DFT results

zinc-blende GaAs in F-43m, Zn on Ga's site, charge -1, atom: Ga with 4 As at 2.43 to 2.47 Å, 4.0 Å from the defect by DFT (r2SCAN) -> net Bader charge on Ga in the ground state 0.66 e, Ga Bader charge variation ΔQ with respect to the perfect lattice -0.01 e
bare GaN(10-10), surface Ga atom (bonded to 3 N, and to N of the adsorbate; 0.1 Å below the adsorbate-free surface's top heavy atom) beside reacted SiMe3(NMe2) (split into C4H12NSi (on Ga and N) and CH3 (on Ga)), coverage 1.01 per nm² by r²SCAN on r²SCAN+rVV10 geometries (remark: other products may be lower) -> Ga Bader charge (ground state) 1.60 e, QTAIM charge of Ga in the presence of the core hole, including the hole's charge 1.92 e
monoclinic gallium oxide, complex of a vacant O site and C on the O site, charge +2, on the O site with 4 Ga at 1.87 to 2.08 Å and the O site with 3 Ga at 1.84 to 1.94 Å by DFT (r2SCAN) -> Bader charge of one Ga atom 1.7 Å from the defect center 1.73 e, Bader charge of one O atom 1.8 Å from the defect center -1.17 e, Bader charge of one Ga atom 2.4 Å from the defect center 1.72 e, Bader charge of one O atom 2.5 Å from the defect center -1.29 e, Bader charge of one Ga atom 2.7 Å from the defect center 1.87 e, Bader charge of one O atom 2.7 Å from the defect center -1.30 e